Calculated properties

HSE06 (VASP) run on O2 on Rh(111) at -2% strain, with oxygen at 3/4 ML finished: activation barrier for dissociation of O₂ = 1.31 eV, O₂ dissociative adsorption energy E_ads = -0.27 eV, surface work function (WF) before interaction with the incident O₂ = 7.03 eV
the mean of r2SCAN and BEEF-vdW run on O₂ on bare (111)-oriented platinum finished: activation barrier for dissociation of O₂ = 0.00 eV, O₂ dissociative adsorption energy E_ads = -1.98 eV, surface work function (WF) before interaction with the incident O₂ = 5.77 eV
BEEF-vdW (VASP, free layers: 2, k points: 12, layers: 4) run on O2 on Os(0001), with oxygen at 1/4 ML finished: activation barrier for dissociation of O₂ = 0.00 eV, O₂ dissociative adsorption energy E_ads = -3.80 eV, surface work function (WF) before interaction with the incident O₂ = 5.58 eV
r2SCAN (our DFT code) run on O2 on Ru(0001) at +2% strain, with oxygen at 1/2 ML finished: activation barrier for dissociation of O₂ = 0.00 eV, O₂ dissociative adsorption energy E_ads = -4.04 eV, surface work function (WF) before interaction with the incident O₂ = 5.74 eV
BEEF-vdW (VASP) run on O₂ with 3/4 ML coadsorbed O on a single-layer Rh film on Ru(0001) finished: activation barrier for dissociation of O₂ = 1.35 eV, O₂ dissociative adsorption energy E_ads = -0.24 eV, surface work function (WF) before interaction with the incident O₂ = 6.65 eV